DFT results

At the r2SCAN level, Pt3Zn7 intermetallic (Amm2, no. 38) shows a mass density of 12.14 g cm⁻³, an average nearest-neighbor distance of 2.630 Å, a lattice parameter a of 3.785 Å, a b lattice parameter of 3.696 Å, a cell parameter along the c axis of 20.39 Å and an average of the 12 shortest interatomic distances from the Zn site of 2.727 Å.